Calculated properties

Calculations on Li2GeSSe2 (space group Cmc21) with HISS (remark: doubtful) yield a mh* (harmonic average over directions) of 0.633 m₀.
Calculations on Zr2Se3Te (space group P3m1) with HSEsol yield a DOS near EF (about ±0.2 eV) of 0.101 states/eV per atom.
Calculations on Al5P3As2 (space group Imm2) with r2SCAN yield a calculated electronic band gap of 1.78 eV.
Calculations on WAs2 (space group P6422) with HISS yield a min. optical phonon freq. at Γ (imag. as negative) of -113.7 cm^-1.
Calculations on SnGe5Pb2 (space group Cmm2) with PBEsol yield a bulk elastic modulus of 48 GPa.
With WC, we obtain for YAl2Ga2 (space group I4/mmm) a volume of 19.6 Å³ per atom.
Calculations on AgAl5 (space group Pmmm) with r2SCAN yield a volume of 16.2 Å³ per atom.
With PBEsol, we obtain for MoB3 (space group R-3m) (+1.6% (0001) biaxial strain) a min. optical phonon freq. at Γ (imag. as negative) of 246.2 cm^-1.
With LDA, we obtain for Au4SnSb (space group C2/m) a DOS near EF (about ±0.2 eV) of 0.417 states/eV per atom.
Calculations on CdBiS2I (space group C2/m) with mTASK yield a mh* (harmonic average over directions) of 0.593 m₀.
With PBEsol, we obtain for Ni2Cu3 (space group P-3m1) a formation energy per atom of 0.31 eV atom⁻¹.
With LDA, we obtain for Y3PdAg2 (space group P4/mmm) (at 0.5 GPa) a calculated electronic band gap of 0.00 eV.
Calculations on SrLaFe (space group Cmcm) with HSE06 (remark: doubtful: it relaxed to a cell whose proportions differ from the given one's by over 8%) yield a min. optical phonon freq. at Γ (imag. as negative) of -115.0 cm^-1.
Calculations on Sr2AlO3H (space group I4mm) (pressurized to 3 GPa) with HSE06+BSE yield a binding energy of the first direct exciton of 0.627 eV, a lowest bright exciton energy of 5.322 eV and a refractive index at 589 nm including excitonic effects of 2.028.
With PBEsol, we obtain for TiHfZn4 (space group F-43m) a volume of 15.1 Å³ per atom.
With r2SCAN, we obtain for RbAuO2 (space group Cmcm) a formation energy per atom of -0.92 eV atom⁻¹.
Calculations on InGaMo2O8 (space group P-3m1) with r2SCAN yield a formation energy per atom of -1.94 eV atom⁻¹.
With OFR2, we obtain for Cs3K2AgSb2 (space group R-3m) (-4.5% biaxial strain in (0001), no Poisson relaxation) a calculated electronic band gap of 1.61 eV.
Calculations on BaSrCaF6 (space group Imm2) with GW (G0W0@r2SCAN) yield a calculated electronic band gap of 10.01 eV.
Calculations on CuS (space group F-43m) with rev-vdW-DF2 yield a formation energy per atom of -0.28 eV atom⁻¹. In the lab, CuS (hexagonal, P63/mmc) shows a formation enthalpy of -53 kJ/mol.
Calculations on SrGeSn2O6 (space group Imm2) with r2SCAN (remark: doubtful: this method may have relaxed the cell to another structure than the given one) yield a calculated min. direct gap of 2.869 eV.
With r2SCAN, we obtain for Pd4SiGe3 (space group Pmm2) a min. optical phonon freq. at Γ (imag. as negative) of -54.44 cm^-1.
With HSE06, we obtain for TaPt (space group P4/mmm) a volume of 16.0 Å³ per atom.
With HSE06, we obtain for Si3C (space group Imm2) (-1.5% (001) biaxial strain) a calculated electronic band gap of 0.00 eV.
Calculations on ScGe2TaO8 (space group I-4) with HSE06 yield a calculated min. direct gap of 5.310 eV.
With GFN1-xTB (tight binding), we obtain for Ge3Si2C (space group P3m1) a DOS near EF (about ±0.2 eV) of 0.132 states/eV per atom, a G_Hill of 18.01 GPa, an E_VRH of 50.49 GPa, a C11 of 102.4 GPa, a C12 of 90.68 GPa and a C13 of 55.31 GPa.
Calculations on NaLiBe2Sb2 (space group P-3m1) with PBEsol yield a formation energy per atom of -0.20 eV atom⁻¹.
With B1WC, we obtain for PdGeS4 (space group P2/m) a calculated min. direct gap of 1.622 eV.
Calculations on Hf2NbInC (space group P4/mmm) with r2SCAN yield a mass density of 10.85 g/cm³, a mean nearest-neighbor separation of 2.385 Å, an a of 4.556 Å, a c of 4.252 Å and a ⟨dNN⟩ (Nb site, 2-fold coordination) of 2.126 Å.
Calculations on Sc2GaAl (space group Fm-3m) with HSE06 yield a calculated electronic band gap of 0.00 eV.
Calculations on SnTi2S6 (space group C2/m) with LDA yield a volume of 19.5 Å³ per atom.
Calculations on CsLi2Bi (space group Pmmn) with r2SCAN yield a calculated electronic band gap of 0.77 eV.